Simulation summary

According to r2SCAN with HSE06 band edges, O vacancy in Al4SnO7 (space group Pmn21) (site 4b at 0.15 0.2 0.66, in the growth that favours it most) (remark: further charges may be stable) has a formation energy ΔEf with the Fermi level at the center of the bandgap of 2.42 eV.
At the r2SCAN with HSE06 band edges level, interstitial O in YP5O14 (space group C2/c) (in the growth that favours it most) shows a formation energy ΔEf with the Fermi level at the center of the bandgap of 1.37 eV.
According to r²SCAN, the (11-20) surface of Ba3In(BO3)3 (space group R-3) (ending in half a plane of Ba2O2 over Ba, from the bulk band edges) has a valence band maximum below the vacuum level of 3.8 eV.
At the r²SCAN level, TcP3 (space group #62) shows a P–P nearest-neighbor distance of 2.21 angstrom and a dNN(Tc–P) of 2.35 angstrom.
At the r2SCAN with HSE06 band edges level, a F-on-O antisite (FO) in Zr(PO4)F (space group #15) (site 8f at 0.16 0.01 0.41, in the growth that favours it most) shows a formation energy ΔEf with the Fermi level at the center of the bandgap of 0.25 eV.
At the r2SCAN with HSE06 band edges level, interstitial As in CuPt-ordered Ga2AsP (space group R3m) (in the growth that favours it most) shows an E_form at the VBM (q = +1) of 3.02 eV, an E_form at the VBM (q = 0) of 3.86 eV and an E_form at the VBM (q = -1) of 4.88 eV.
At the r2SCAN with HSE06 band edges level, a Co atom occupying a Cu lattice site (CoCu) in stannite Cu2CdGeSe4 (in the growth that favours it most) (remark: further charges may be stable) shows a formation energy ΔEf with the Fermi level at the center of the bandgap of 0.45 eV.
According to r2SCAN with HSE06 band edges, F on O's site in Ge(SO3)2 (space group P21/c) (site 4e at 0.3 0.72 0.59, in the growth that favours it most) has an E_form at the VBM (q = +1) of -1.28 eV, an E_form at the VBM (q = 0) of 1.11 eV and an E_form at the VBM (q = -1) of 5.34 eV.
According to r²SCAN, a neutral Ag vacancy in Ag2OF2 (space group C2/m) (site 4i at 0.17 0 0.86, Ag-rich) has a defect formation energy (no ionic relaxation) of 1.12 eV.
At the HSE06 level, S vacancy in Ag2BeGeS4 (space group I-4) shows an E(2+/0) - E_VBM of 0.54 eV and an E_CBM - E(2+/0) of 2.12 eV.
At the DD-RSH-CAM level, the H interstitial (H(i)) in CdZnS2 (space group #33) shows an E(+/-) - E_VBM of 2.61 eV and an E_CBM - E(+/-) of 0.72 eV.
At the CCSD(T) embedded in RPA+ level, Ti interstitial migration in β-Si3N4 (doubly positive, unpaired electrons: 2) (remark: this method missed its lab check) shows a migration energy barrier in the [0 0 1] direction of 0.69 eV.